Simulation summary

Task: estimate the HSE06+D3(BJ) result for C₈H₁₀P₂ (P2₁/c) (under 1 GPa).
Answer: calculated Eg^dir 4.329 eV

Task: estimate the HSEsol result for InN (F-43m) (+2.25% shear strain between [110] and [001]).
Answer: calculated Eg^dir 0.503 eV, strain-induced change in total energy 2.540 meV per atom and τ 2.277 GPa
In the lab, unstrained InN (zincblende, F-43m) shows a band gap of 0.61 eV (direct).

Q: What does PBE0 give for Pb3SnS4 (Cmmm)?
A: The calculated Eg^dir is 1.089 eV.

Task: estimate the HSE06 result for Bi₂S₂Sb (C2/m).
Answer: calculated Eg^dir 0.794 eV